formula	system	functional	remark	desorption energy (E_des) [eV]
otherwise H-covered 4H-SiC(11-20)	reaction SiH3* → SiH3(g) (desorption of a radical) at a surface Si atom, a neighbouring C bears H, 1.07 nm² cell	RPBE//r²SCAN+rVV10	not checked against measurements	2.52
otherwise unpassivated GaAs(110) surface	reaction CH3* → CH3(g) (desorption of a radical) at a surface Ga atom, with a bare neighbouring As atom, 1.35 nm² surface cell	rev-vdW-DF2//r²SCAN+rVV10	not checked against measurements	1.41